Crystal; Space group; Case; Functional; Remark; WF [eV]; observed
Mg₅VRh₆; No. 65; (010) facet, 19.4 Å film; r²SCAN+rVV10; -; 4.07; -
Ta₃Mo₂Fe; No. 123; (110) facet, 8.9 Å film; r2SCAN meta-GGA; doubtful; 4.68; -
Ta₂NbRu₂Cu; -; (110) slab, about 8 Å thick, with Ir for the outermost Ru; DFT-LDA; -; 4.23; -
W₂MoCrN₄; No. 187; (112̄0) facet, 5.6 Å film; DFT (PBEsol); -; 4.38; -
ScHfGe4; Amm2; (010) surface, 5.7 Å film; HSE06 hybrid DFT; doubtful: the cells may differ in a second way, such as a distortion that only some of them made, so their differences needn't come from the stated change; 4.45; -
Ca₂LaAu₂; No. 127; (101) facet, 7.6 Å film; DFT (PBEsol); -; 2.95; -
Au5Cu4Ga2; C2/m; (100) surface, 8.5 Å film; r2SCAN meta-GGA; -; 4.61; -
V3Cu; Cmmm; (010) surface, 9.7 Å film; HISS; -; 4.31; -
In₄SnTe₅; No. 139; (001) facet, 15.5 Å film; r²SCAN+SOC; doubtful; 4.48; -
CoAuIn; No. 156; (112̄0) facet, 8.9 Å film; vdW-DF-cx; -; 4.37; -
Pu₂TaRh₉; No. 164; (0001) facet, 6.8 Å film; r²SCAN+D3(BJ)-ATM; -; 3.95; -
V₆Au; -; (101̄0) slab, about 10 Å thick ({541} on the underlying cubic axes), with Mn for the outermost V; r2SCAN meta-GGA; -; 4.54; -
SrMnRhGe₂; No. 119; (100) facet, 4.1 Å film; HSE06 hybrid DFT; -; 3.32; -
Sc₂RhGa₃; No. 194; (101̄0) facet, 9.1 Å film; optB88-vdW; -; 3.72; -
TaSeTe; No. 156; two-dimensional structure, 4 layers; r²SCAN+D3(BJ); doubtful; 4.82; -
MgPd₇Sb₂As₂; No. 12; (100) facet, 8.1 Å film; HSE06 hybrid DFT; -; 4.51; -
NbW₄; No. 12; (100) facet, 13.0 Å film; HSE03; -; 4.37; -
Co₂PtNi₄; No. 44; (010) facet, 5.2 Å film; AM05; -; 4.65; -
Au₅Ag; No. 189; (101̄0) facet, 4.3 Å film; HSE06 hybrid DFT; doubtful; 5.24; -
CrP; I41md; (100) surface, 10.5 Å film; DFT-LDA; doubtful; 4.61; -
hexagonal close-packed ruthenium metal; -; (101̄1) facet, 8.2 Å film; DFT (PBEsol); -; 5.08; Ru (P63/mmc): work function = 4.6 eV (metallic Ru on electrode surface)
VPt₇; No. 139; (100) facet, 3.9 Å film; PBEsol+SOC; -; 5.61; -
BaAg₂Al; -; (112̄0) slab, about 11 Å thick (on the ordered crystal's own axes), with Li for the outermost Ag; HSE06 hybrid DFT; -; 2.93; -
dihafnium sulfide; No. 194; (112̄0) facet, 6.7 Å film; r2SCAN meta-GGA; -; 3.43; -